Formula	Method	Remark	Result
amorphous Sb41Ge27Se32	r²SCAN+rVV10	a learned potential made the glass	density 5.394 g/cm³; Young's modulus 31.425 GPa; mean coordination 3.043; mean bond length 2.649 Å; formation energy -0.018 eV/atom
a-Sn–Ga–Zn–O (22.8 at.% Sn, 9.8 at.% Ga, 3.6 at.% Zn and 63.8 at.% O)	r²SCAN+rVV10	a learned potential made the glass	density 6.20 g/cm³